Calculated properties

1. Rb₂CuIrCl₆ (P-3m1, #164): r²SCAN+rVV10 nearest neighbours (Ir–Cl) 2.37 Å, nearest neighbours (Cu–Cl) 2.50 Å, nearest neighbours (Rb–Cl) 3.45 Å